First-principles data

| compound | symmetry | case | method | remark | electron effective mass m* [mₑ] | lab value |
|---|---|---|---|---|---|---|
| Sr2HfZrO6 | P4/mmm | - | r2SCAN meta-GGA | - | 0.51 | - |
| Li2TaNbO6 | C2 | +1% biaxial strain in the (100) plane | DFT-LDA | - | 2.28 | - |
| YAlO3 | R32 | - | GGA-PBE | - | 0.48 | - |
| GeBi2Sb2Te7 | P-3m1 | - | rev-vdW-DF2 | doubtful: the gap is so narrow that the bands may be inverted | 0.12 | - |
| Sn3GeSi2N8 | Pm | -0.75% axial strain in the [010] direction | GGA-PBE | - | 0.24 | - |
| LiNbO2 | P63/mmc | - | GGA-PBEsol | doubtful | 1.69 | - |
| GaAlAsP | Pm | -1.5% axial strain in the [010] direction | GGA-PBE | - | 0.31 | - |
| BiScO3 | R3c | - | LDA+SOC | - | 0.82 | - |
| WMoO6 | Pmc21 | - | rVV10 | - | 0.87 | - |
| Ge2Y2Te5 | P-3m1 | - | DFT-LDA | - | 0.17 | - |
| LiSbSe2 | Cm | - | GGA-PBE | doubtful: the gap is so narrow that the bands may be inverted | 0.06 | - |
| Ga5AlN6 | R3 | under biaxial strain of -0.8% in the (0001) plane | r²SCAN+rVV10 | - | 0.21 | - |
| CdMgZn2Se4 | P-42m | under biaxial strain of +0.8% in the (110) plane | GGA-PBE | - | 0.11 | - |
| GaB3N2P2 | Pmm2 | at a pressure of 8 GPa | rVV10 | - | 0.42 | - |
| HfZrTi2O8 | Cm | shear strain of +3.38% between the [010] and [100] directions | GGA-PBEsol | - | 2.11 | - |
| BiSb3Se4Te2 | R3m | - | DFT-LDA | doubtful: the gap is so narrow that the bands may be inverted | 0.12 | - |
| Li5AgO2S | P4/mmm | ε = +1.5% along [100], all other strain components zero | GGA-PBE | doubtful | 0.77 | - |
| orthorhombic tridymite (SiO2) | C2221 | -1.5% uniaxial strain along [010] | GGA-PBE | - | 0.55 | SiO2 (amorphous): electron mass = 0.5 m_e (film, tunnelling effective mass, thermally grown thin oxide, Fowler-Nordheim tunnelling) |
| Sc3Al2N5 | R-3m | +0.8% biaxial strain in the (0001) plane | GGA-PBE | - | 0.35 | - |
| Mg3Be3Zn2S8 | C2/m | at a pressure of 4 GPa | WC | - | 0.38 | - |
| MgCd2Zn2O5 | C2/m | -0.75% axial strain in the [100] direction | GGA-PBE | - | 0.16 | - |
| PbSi4C5 | R3m | - | PW91 | - | 0.38 | - |
| Al3P2As | P3m1 | - | PBEsol+D3(BJ) | - | 0.31 | - |
| SnGeBi4S8 | C2/m | - | rev-vdW-DF2 | - | 0.22 | - |
| SnGeO4 | F-43m | - | GGA-PBEsol | - | 0.29 | - |
| Pb5STe4 | I4/mmm | under biaxial strain of -1.5% in the (001) plane | GGA-PBE | - | 0.18 | - |
| GaAl7P8 | Pm | +1% axial strain in the [010] direction | optB88-vdW | doubtful | 0.32 | - |
| Sr2HfTiO6 | Fm-3m | - | GGA-PBEsol | - | 0.59 | - |
| YSc2N3 | Immm | - | r2SCAN meta-GGA | doubtful | 0.22 | - |
| Cs4SnGeCl12 | R-3m | - | GGA-PBEsol | - | 0.61 | - |
| CdZnSe2 | P-4m2 | - | PBEsol+U | - | 0.08 | - |
| Mg3FeSi2O8 | Pmc21 | +0.75% axial strain in the [010] direction | r2SCAN meta-GGA | - | 2.82 | - |